DFT results

kesterite ZnAg2GeSe4, at 300 K; r²SCAN; lattice thermal conductivity within one 100 nm grain (a): 0.54 W/(m K); lattice thermal conductivity within one 100 nm grain (b): 0.54 W/(m K); lattice thermal conductivity within one 100 nm grain (c): 0.46 W/(m K)
BaCuScSe3 (Cmcm), at 300 K; r²SCAN; lattice thermal conductivity within one 100 nm grain (a): 2.6 W/(m K); lattice thermal conductivity within one 100 nm grain (b): 1.1 W/(m K); lattice thermal conductivity within one 100 nm grain (c): 1.6 W/(m K)
Cd3Y (Cmcm, no. 63); r²SCAN; resistivity at 300 K: 19.0 μΩ cm
AgPtF5 (C2/c); r²SCAN; static dielectric constant: 5.6